{"compound": "gas-phase dissociative ionization e⁻ + GeH2Me2 → GeH2Me + CH3⁺ + 2 e⁻", "method": "PBE0-D3(BJ)//ωB97X-D3(BJ)", "remark": "not checked against measurements", "reaction threshold energy from thermochemistry at 0 K [eV]": 13.27}
{"compound": "TiF4 adsorbed on Si/Ti-terminated Ti5Si3(0001)", "method": "rev-vdW-DF2", "remark": "this method missed its lab check; the program warned about an electronic state", "adsorbate binding energy (negative = attractive) [eV]": -2.43, "ΔE_f (vs. Ti(s), HF(g), H2(g)) [eV]": -8.13}
{"compound": "wurtzite AlN", "space_group": "P63mc", "system": "Mg on Al's site, charge -1, no free-carrier scattering, 1e20 defects/cm³, averaged over directions", "method": "PBEsol (partly with r2SCAN force constants) + T-matrix and Boltzmann transport", "remark": "the same calculation in r2SCAN missed its lab check on dopants that give free carriers; the defect's scattering is probably a little low", "lattice contribution to the thermal conductivity at 200 K [W/(m K)]": 448, "lattice contribution to the thermal conductivity at 400 K [W/(m K)]": 174, "lattice contribution to the thermal conductivity at 600 K [W/(m K)]": 109}
{"compound": "bare Mo(110) slab", "system": "bis(tert-butylimido)bis(dimethylamido)molybdenum adsorbed on a full inhibitor layer of trimethoxy(propyl)silane (bound by Si(nPr)(OMe)3 → SiC5H13O2* + CH2O* + ½ H2; 2.0 per nm²), cell footprint 1.54 nm²", "method": "transition-state theory on r2SCAN+rVV10", "remark": "not checked against measurements; with estimated vibrations", "Arrhenius desorption activation energy of the intact molecule at 250 °C [eV]": 0.79, "log10 of the pre-exponential factor for molecular desorption in s⁻¹ at 250 °C": 19.7, "log10 k_des (k_des in s⁻¹) for desorption of the intact molecule at 150 °C": 10.3, "log10 k_des (k_des in s⁻¹) for desorption of the intact molecule at 250 °C": 12.1}